{"formula": "IrPd2Sn4", "sg": "R-3m", "case": "(11-20) surface, d_slab = 10.5 Å", "xc": "r²SCAN+SOC", "density of states within about 0.2 eV of the Fermi level [states/eV per atom]": 0.436}
{"formula": "IrRhNi2Al4", "sg": "R-3m", "case": "(11-20) surface, d_slab = 8.3 Å", "xc": "r²SCAN+rVV10", "density of states within about 0.2 eV of the Fermi level [states/eV per atom]": 0.366}
{"formula": "RhNiCu2", "sg": "R-3m", "case": "(11-20) surface, 7.7 Å film", "xc": "hybrid DFT (HSE06)", "density of states within about 0.2 eV of the Fermi level [states/eV per atom]": 0.241, "spin polarisation near the Fermi level [%]": 11.70, "largest spin moment on one atom [μB]": 1.015}
{"formula": "Zr3As2", "sg": "Pnma", "case": "(100) surface, d_slab = 10.5 Å", "xc": "hybrid DFT (HSE06)", "density of states within about 0.2 eV of the Fermi level [states/eV per atom]": 0.635}
{"formula": "Co2Ni7", "sg": "P-31m", "xc": "DFT (PBEsol)", "density of states within about 0.2 eV of the Fermi level [states/eV per atom]": 1.233, "spin polarisation near the Fermi level [%]": -75.26, "shear modulus (Hill average) [GPa]": 117.8, "Young's modulus (Hill average) [GPa]": 302.4, "elastic constant C11 [GPa]": 418.5, "elastic constant C12 [GPa]": 154.6}
{"formula": "CePtIn", "sg": "P-62m", "case": "(10-10) surface, 19.5 Å film", "xc": "DFT (PBEsol)", "density of states within about 0.2 eV of the Fermi level [states/eV per atom]": 2.800}
{"formula": "MgHf4N5", "sg": "I4/m", "case": "(001) surface, 8.9 Å film", "xc": "DFT (r2SCAN)", "density of states within about 0.2 eV of the Fermi level [states/eV per atom]": 0.166}
{"formula": "In3Se2S2", "sg": "C2/m", "case": "(110) surface, 3.7 Å film", "xc": "PBEsol+D3(BJ)", "density of states within about 0.2 eV of the Fermi level [states/eV per atom]": 0.674}